DFT results

[LAK ΔSCF on r²SCAN geometries] amorphous InGaZnO4 (cooled at 3 K/ps), Zn atom (neighbours O at 1.90, 1.98 and 2.04 Å; H at 1.74 Å; nearest metal Ga at 2.85 Å; 1.74 Å from the defect) at an O vacancy holding one H (charge +1; as H on metal; the missing O was bonded to 2 In and 1 Zn; nearest metals Zn at 1.8 Å, In at 2.1 Å, In at 2.1 Å, Ga at 3.3 Å and Zn at 3.5 Å) (remark: not checked against measurements; a learned potential made the glass; without the cell's charged background, about 0.2 eV higher per unit of positive charge): ΔE_B(Zn 2p) with respect to the pristine-film Zn average = 0.73 eV